- Au5Ag (space group P4/mmm, tetragonal), magnesium-for-silver substitution, on 1 of 4 sublattice sites: HISS density of states within about 0.4 eV of the Fermi level 0.230 states/eV per atom